Computed values

MoP (molybdenum monophosphide) (P$\bar{6}$m2), oxygen hopping between interstitial positions, along the fastest axis, almost isotropic, O$_2$ pressure of 1 bar, dilute-solution approximation, compound formation neglected by PBEsol + harmonic transition-state theory on rescaled r²SCAN geometries and vibrations (remark: not checked against measurements) => log₁₀ of the permeability Φ (atoms m⁻¹ s⁻¹) at 100 °C -16.6, log₁₀ of the permeability Φ (atoms m⁻¹ s⁻¹) at 400 °C -1.1, log₁₀ of the permeability Φ (atoms m⁻¹ s⁻¹) at 800 °C 6.2
Ni$_3$Al (trinickel aluminide) (Pm$\bar{3}$m), nitrogen hopping between interstitial positions, N$_2$ atmosphere at 1 bar, treated as a dilute solid solution with no compound precipitation by r²SCAN + harmonic transition-state theory (remark: not checked against measurements; run without spin, though r2SCAN would give the crystal moments) => log₁₀ of the permeability Φ (atoms m⁻¹ s⁻¹) at 400 °C 3.1, log₁₀ of the permeability Φ (atoms m⁻¹ s⁻¹) at 800 °C 8.9
Pd (palladium) (Fm$\bar{3}$m), argon hopping between interstitial positions, ground state Ar on a Pd site with the Pd atom pushed out, 1 bar Ar, dilute limit, no compound formation by r²SCAN + harmonic transition-state theory (remark: not checked against measurements; run without spin, though r2SCAN would give the crystal moments; the small cell strains the interstitial, raising its energy; the small cell strains the saddle, raising its energy; a lower path may have been missed; reaching this path from the most stable site may cost more) => log₁₀ of the permeability Φ (atoms m⁻¹ s⁻¹) at 100 °C -100.7, log₁₀ of the permeability Φ (atoms m⁻¹ s⁻¹) at 400 °C -48.7, log₁₀ of the permeability Φ (atoms m⁻¹ s⁻¹) at 800 °C -24.5
IrSi (iridium monosilicide) (Pnma), sulfur hopping between interstitial positions, S kicks out Si and occupies its site en route, parallel to [001], the direction of fastest transport, in 1 bar S$_2$, dilute-solution approximation, ignoring compound precipitation by r²SCAN+rVV10 + harmonic transition-state theory on rescaled r²SCAN geometries and vibrations (remark: not checked against measurements; one saddle of the network is mostly a move of host atoms, with an assumed prefactor) => log₁₀ of the permeability Φ (atoms m⁻¹ s⁻¹) at 100 °C -37.5, log₁₀ of the permeability Φ (atoms m⁻¹ s⁻¹) at 400 °C -13.1, log₁₀ of the permeability Φ (atoms m⁻¹ s⁻¹) at 800 °C -1.7
NiSi (nickel monosilicide) (Pnma), oxygen hopping between interstitial positions, along [010], the fastest diffusion direction, p(H$_2$O) = p(H$_2$) = 1 bar, assuming a dilute solution and no compound formation by RPBE + harmonic transition-state theory on rescaled r²SCAN geometries and vibrations (remark: not checked against measurements) => log₁₀ of the permeability Φ (atoms m⁻¹ s⁻¹) at 100 °C -20.2, log₁₀ of the permeability Φ (atoms m⁻¹ s⁻¹) at 400 °C -2.2, log₁₀ of the permeability Φ (atoms m⁻¹ s⁻¹) at 800 °C 6.2
TaN (tantalum(III) nitride) (P$\bar{6}$2m), oxygen hopping between interstitial positions, O pushing N off its site, fastest direction lying in (001), partial pressures of H$_2$O and H$_2$ both 1 bar, treated as dilute with compound formation neglected by r²SCAN + harmonic transition-state theory (remark: not checked against measurements; a lower path may have been missed) => log₁₀ of the permeability Φ (atoms m⁻¹ s⁻¹) at 100 °C -45.6, log₁₀ of the permeability Φ (atoms m⁻¹ s⁻¹) at 400 °C -15.9, log₁₀ of the permeability Φ (atoms m⁻¹ s⁻¹) at 800 °C -2.0
MoSi2 (I4/mmm), S migration by the interstitial mechanism, in the fastest direction, within the (001) plane, under 1 bar each of H2S and H2, as if the solution stayed dilute and no compound formed by r²SCAN+rVV10 + harmonic transition-state theory on rescaled r²SCAN geometries and vibrations (remark: not checked against measurements) => log₁₀ of the permeability Φ (atoms m⁻¹ s⁻¹) at 100 °C -83.5, log₁₀ of the permeability Φ (atoms m⁻¹ s⁻¹) at 400 °C -37.6, log₁₀ of the permeability Φ (atoms m⁻¹ s⁻¹) at 800 °C -16.2
W (Pm-3n), Cl migration by the interstitial mechanism, under 1 bar each of HCl and H2, as if the solution stayed dilute and no compound formed by r²SCAN+rVV10 + harmonic transition-state theory on rescaled r²SCAN geometries and vibrations (remark: not checked against measurements) => log₁₀ of the permeability Φ (atoms m⁻¹ s⁻¹) at 100 °C -93.8, log₁₀ of the permeability Φ (atoms m⁻¹ s⁻¹) at 400 °C -44.3, log₁₀ of the permeability Φ (atoms m⁻¹ s⁻¹) at 800 °C -21.3